DFT results

FeMo₃S₄ [P1̄, no. 2]; r²SCAN; maximum atomic magnetic moment μ_max 3.28 μB; μ_0M 0.00 T; magnetic energy difference ΔE = E_other − E_FM (lowest-energy other order) -24 meV per magnetic atom